MgPb2S3 (magnesium lead sulfide) [No. 71], (010) slab, film 11.5 angstroms in thickness by r²SCAN+rVV10 → electron affinity χ 3.10 eV